First-principles data

RuTi2B2 (P4/mbm), (100) surface, film 11.6 angstroms in thickness by LDA => computed band gap 0.0 eV
Hg2SeTe (P-4m2), (100) surface, film 11.2 angstroms in thickness by HISS+SOC => computed band gap 1.0 eV
PdHf2Si2 (Immm) by MS0 => computed band gap 0.0 eV
GaAsO4 (C222_1), (110) surface, film 10.0 angstroms in thickness by PBEsol+D3(BJ) => computed band gap 3.1 eV
MgTi3O6 (R-3), (11-20) surface, 10.3 Å film by HSE06 => computed band gap 1.4 eV
SnFr2I4 (I4/mmm) by HISS => computed band gap 1.7 eV
Sr2TeI2 (C2/m) by PBEsol+D3(BJ) => computed band gap 2.8 eV
Li4Pb2SnGeS4Se4 (P2) by WC => computed band gap 1.6 eV